NiZn3 (space group Pm-3m) by PBEsol+DMFT at 600 K with a fixed double counting, paramagnetic => band gap of the paramagnetic state from DMFT 0.0 eV, DMFT quasiparticle mass enhancement m*/m_b 1.16, Sommerfeld coefficient γ per formula unit from DMFT 3.6 mJ/(mol K²), max. local √⟨m_z²⟩ (DMFT) 0.88 Bohr magnetons, largest long-time local moment (z component, paramagnetic DMFT) 0.04 Bohr magnetons
Na2CuCoF6 (space group P21/c, No. 14) by hybrid DFT (HSE06) => maximum local magnetic moment 2.65 Bohr magnetons, magnetic polarization J 0.00 T, magnetic energy difference ΔE = E_other − E_FM (lowest-energy other order) -21 meV per magnetic atom